DFT results

With PET-OMat-S (machine-learned potential), we obtain for BeMgO2 (No. 122) a bulk modulus K of 151 GPa.
Calculations on Hf6NiBi2 (No. 189) with PBEsol yield a ΔE_f of -0.31 eV/atom.
With PET-OMat-S (machine-learned potential), we obtain for Co3PtNi2 (P2/m) a Hill-averaged shear modulus G_H of 96.63 GPa, a VRH Young's modulus of 244.6 GPa, a Poisson's ratio from the Hill-averaged bulk and shear moduli of 0.266, a speed of sound (longitudinal, polycrystalline) of 5.139 km/s, a polycrystalline transverse sound velocity of 2.903 km/s and a θ_D from the mean sound velocity of 422.1 K.
Calculations on YAg4Ga (Cmmm) with HSE06 yield a calculated E_g of 0.00 eV.
Calculations on SnPb2Si13 (P-42m) with HSE06 yield a calculated E_g of 0.23 eV.
With r2SCAN, we obtain for Pb3Ge6C (No. 160) (using the Sn3Ge6C cell parameters) a density of states N(E) averaged over approximately E_F ± 0.2 eV of 0.289 states/eV per atom.
Calculations on Sn2Si7C (R3m) with PET-OMat-S (machine-learned potential) yield an average volume per atom of 20.9 Å³ per atom.
With r2SCAN, we obtain for CoCu6 (R-3) a bulk modulus K of 159 GPa.
Calculations on Cs2SiAsP (No. 46) with AM05 (remark: doubtful: it includes the strain energy of another functional's geometry) yield a ΔE_f of -0.48 eV/atom.
Calculations on CsRbWO4 (No. 82) with PBEsol yield a C33 of 16.70 GPa, a C44 of 1.55 GPa, a Poisson's ratio from the Hill-averaged bulk and shear moduli of 0.429, a speed of sound (longitudinal, polycrystalline) of 2.328 km/s, a polycrystalline transverse sound velocity of 0.821 km/s and a θ_D from the mean sound velocity of 89.01 K.
With v2-sregTM, we obtain for MnRuSi (No. 8) a density of states N(E) averaged over approximately E_F ± 0.4 eV of 0.362 states/eV per atom and a highest spin moment of any atom of 2.308 μB.
With LDA, we obtain for Rb2ZnHgF6 (Fm-3m) a Poisson's ratio from the Hill-averaged bulk and shear moduli of 0.365, a speed of sound (longitudinal, polycrystalline) of 4.364 km/s, a polycrystalline transverse sound velocity of 2.014 km/s and a θ_D from the mean sound velocity of 272.4 K.